Compound; Symmetry; System; Method; Result
FePtPdNi5; Amm2; -; optPBE-vdW; "density of states within about 0.4 eV of the Fermi level 1.247 states/eV per atom; largest spin moment on one atom 2.892 μB"
LaPtPdIn; P-6m2; Ag dopant on a Pt site, 1 out of 8; r2SCAN+rVV10; density of states within about 0.4 eV of the Fermi level 0.479 states/eV per atom
Si3C; Cmcm; neutral Si vacancy (next to 2 C), 32-atom cell; GFN1-xTB (tight binding); density of states within about 0.4 eV of the Fermi level 0.310 states/eV per atom
MnPt2Sn4; R-3m; Co dopant on a Pt site, 1 out of 8; r2SCAN; "density of states within about 0.4 eV of the Fermi level 0.330 states/eV per atom; spin polarisation near the Fermi level 1.04 %; net spin moment of the cell 15.3 μB; largest spin moment on one atom 4.024 μB"